Computed values

hexagonal Mn6MgP4 (P-6m2, No. 187); PBE; formation energy from the elements: -0.56 eV atom⁻¹
Sr2CrVO6 (Fm-3m); r2SCAN; formation energy from the elements: -2.93 eV atom⁻¹
orthorhombic Au2Cs2ICl5 (Cmmm, No. 65); r²SCAN+rVV10; formation energy from the elements: -1.23 eV atom⁻¹
monoclinic AlScTlF7 (Pm, No. 6), no spin; r²SCAN+rVV10; formation energy from the elements: -3.67 eV atom⁻¹
SiO2 (I4/mcm); r²SCAN0; formation energy from the elements: -2.63 eV atom⁻¹; vs experiment: SiO2 (phase not stated): formation enthalpy = -910 kJ/mol (298 K)
cubic Ru2VTi (Fm-3m, No. 225); PBEsol; formation energy from the elements: -0.47 eV atom⁻¹
PtCd3Zn (R-3m); r2SCAN; formation energy from the elements: -0.26 eV atom⁻¹
hexagonal IrVB (P-62m, No. 189), no spin; r2SCAN; formation energy from the elements: -0.59 eV atom⁻¹